Computed values

transition-state theory on rev-vdW-DF2//r2SCAN+rVV10 run on a-Al2O3 (7.2 OH/nm²), reaction O-H* + ZnEt2 → O-ZnEt* + C2H6 (ZnEt2 = diethylzinc), 1.11 nm² cell, gas at 10 Pa (remark: this method missed its lab check on sticking probabilities; one patch of a glass that a learned potential made; the slab has a lower form) finished: log10(net TOF / s⁻¹) at 150 °C, without competing reactions = 3.9, log10(net TOF / s⁻¹) at 250 °C, without competing reactions = 3.0, log10(net TOF / s⁻¹) at 350 °C, without competing reactions = 2.4, log10(net TOF / s⁻¹) at 450 °C, without competing reactions = 1.9
transition-state theory on rev-vdW-DF2//r2SCAN+rVV10 run on bare W(110) slab, reaction Mo(NtBu)2(NMe2)2 → Mo(NtBu)2(NMe2)* + NMe2* (Mo(NtBu)2(NMe2)2 = bis(tert-butylimido)bis(dimethylamido)molybdenum) at a full inhibitor layer of pyridine (bound by pyridine → C5H4N* + ½ H2; 4.7 per nm²), less one molecule per cell,, 1.48 nm² cell, gas at 10 Pa (remark: not checked against measurements; from a constrained structure, not a true saddle; the product can fall back, so it assumes a further step that takes 1 s; with estimated vibrations) finished: log10(net TOF / s⁻¹) at 150 °C, without competing reactions = -32.1, log10(net TOF / s⁻¹) at 250 °C, without competing reactions = -28.2, log10(net TOF / s⁻¹) at 350 °C, without competing reactions = -26.8
transition-state theory on r2SCAN+rVV10 run on a-Si3N4 slab terminated by NH2 (4.3 nm⁻²) and NH (4.3 nm⁻²), reaction Mo(CO)6 → Mo(CO)5* + CO at a full inhibitor layer of CF3COOH (bound by CF3COOH + NH2* → C2O2F3* + NH3; 3.4 per nm²), 1.16 nm² cell, gas at 10 Pa (remark: not checked against measurements; from a constrained structure, not a true saddle; its edge-sharing tetrahedra may be unusually reactive; one patch of a glass that a learned potential made; the slab has a lower form; with estimated vibrations) finished: log10(net TOF / s⁻¹) at 150 °C, without competing reactions = -15.6, log10(net TOF / s⁻¹) at 250 °C, without competing reactions = -12.7, log10(net TOF / s⁻¹) at 350 °C, without competing reactions = -10.7
transition-state theory on ωB97M-V//r2SCAN+rVV10 run on a-HfO2 (6.7 OH/nm²), reaction O-H* + Hf(MeCp)2Me(OMe) → O-Hf(MeCp)2Me* + MeOH (Hf(MeCp)2Me(OMe) = methoxo(methyl)bis(methylcyclopentadienyl)hafnium), 1.19 nm² cell, gas at 10 Pa (remark: r2SCAN+rVV10 missed its lab check on sticking probabilities; a lower path may exist; one patch of a glass that a learned potential made) finished: log10(net TOF / s⁻¹) at 150 °C, without competing reactions = -1.2, log10(net TOF / s⁻¹) at 250 °C, without competing reactions = 1.5, log10(net TOF / s⁻¹) at 350 °C, without competing reactions = 1.1, log10(net TOF / s⁻¹) at 450 °C, without competing reactions = 0.4
transition-state theory on optB88-vdW//r2SCAN+rVV10 run on bare Cu(110) slab, reaction aniline → C6H6N* + H* (by C-H scission), 1.08 nm² cell, gas at 10 Pa (remark: r2SCAN+rVV10 missed its lab check on sticking probabilities; assumes that the H is carried off; with estimated vibrations) finished: log10(net TOF / s⁻¹) at 150 °C, without competing reactions = -1.8, log10(net TOF / s⁻¹) at 250 °C, without competing reactions = -1.3, log10(net TOF / s⁻¹) at 350 °C, without competing reactions = -1.2, log10(net TOF / s⁻¹) at 450 °C, without competing reactions = -1.1
transition-state theory on optB88-vdW//r2SCAN+rVV10 run on a-SiO2 (4.1 OH/nm²), reaction O-H* + MoO2Cl2 → O-MoO2Cl* + HCl at a full inhibitor layer of butyltrihydroxysilane (bound by Si(nBu)(OH)3 + H* → SiC4H11O2* + H2O; 2.8 per nm²), 1.45 nm² cell, gas at 10 Pa (remark: not checked against measurements; an unconfirmed saddle; one patch of a glass that a learned potential made; the separated products may be too high; the slab has a lower form; with estimated vibrations) finished: log10(net TOF / s⁻¹) at 250 °C, without competing reactions = -3.6, log10(net TOF / s⁻¹) at 400 °C, without competing reactions = -3.0, log10(net TOF / s⁻¹) at 550 °C, without competing reactions = -2.6
transition-state theory on ωB97M-V//r2SCAN+rVV10 run on amorphous TiO2 with 4.1 OH per nm², reaction Ru(tmm)(CO)3 → Ru(tmm)(CO)2* + CO (Ru(tmm)(CO)3 = tricarbonyl(trimethylenemethane)ruthenium) at a full inhibitor layer of acetylacetone (enol) (bound by Hacac + OH* → C5H7O2* + H2O; 2.0 per nm²), less one molecule per cell,, 1.46 nm² cell, gas at 10 Pa (remark: not checked against measurements; from a constrained structure, not a true saddle; one patch of a glass that a learned potential made; with estimated vibrations) finished: log10(net TOF / s⁻¹) at 150 °C, without competing reactions = -14.8, log10(net TOF / s⁻¹) at 250 °C, without competing reactions = -12.1, log10(net TOF / s⁻¹) at 350 °C, without competing reactions = -10.3
transition-state theory on rev-vdW-DF2//r2SCAN+rVV10 run on bare Ru(0001), reaction [C2H5O]* + HfCp(NMe2)3 → NMe2* + [C2H5O]Hf(C5H5)(NMe2)2 (HfCp(NMe2)3 = (cyclopentadienyl)tris(dimethylamido)hafnium) at a full inhibitor layer of ethanol (bound by EtOH → C2H5O* + ½ H2; 5.7 per nm²), 1.57 nm² cell, gas at 10 Pa (remark: not checked against measurements; a lower path may exist; an inhibitor lifts off the surface, over an unknown barrier; from a constrained structure, not a true saddle; with estimated vibrations) finished: log10(net TOF / s⁻¹) at 150 °C, without competing reactions = -21.0, log10(net TOF / s⁻¹) at 250 °C, without competing reactions = -18.3, log10(net TOF / s⁻¹) at 350 °C, without competing reactions = -16.5